Simulation summary

* Cs2RbV3F12 [P-1]: r2SCAN+U Cs-projected mean phonon frequency 53 1/cm, Rb-projected mean phonon frequency 93 1/cm, V-projected mean phonon frequency 322 1/cm, F-projected mean phonon frequency 284 1/cm
* scandium(III) sulfide [Fddd], holes in the valence band: r2SCAN with spin–orbit coupling Seebeck coefficient S at T = 600 K and doping concentration 1e+18 cm⁻³ 622 μV K⁻¹, Seebeck coefficient S at T = 600 K and doping concentration 1e+19 cm⁻³ 425 μV K⁻¹, Seebeck coefficient S at T = 600 K and doping concentration 1e+20 cm⁻³ 238 μV K⁻¹, Seebeck coefficient S at T = 600 K and doping concentration 1e+21 cm⁻³ 87 μV K⁻¹